Simulation summary

With r²SCAN+rVV10, we obtain for Ga(acac)3 adsorbed on α-cristobalite SiO2(101) with 4.9 single silanols per nm² (non-dissociative adsorption, θ = 0.61 nm⁻²) an O-H(surf)···O hydrogen bond length (shortest, H···O) of 1.74 Å, a largest-magnitude change in Ga-O bond length on adsorption (signed) of 0.049 Å, a largest-magnitude change in C-O bond length on adsorption (signed) of 0.016 Å and a largest change in C-C bond length on adsorption of -0.012 Å.